{"compound": "rhombohedral Sb₂TeSe₂", "space_group": "R3m, rhombohedral", "method": "GW (G0W0 from r²SCAN)", "calculated Eg [eV]": 0.32}
{"compound": "monoclinic zirconium tetrachloride (ZrCl₄)", "space_group": "C2/m, monoclinic", "method": "r²SCAN+rVV10", "calculated Eg [eV]": 3.42}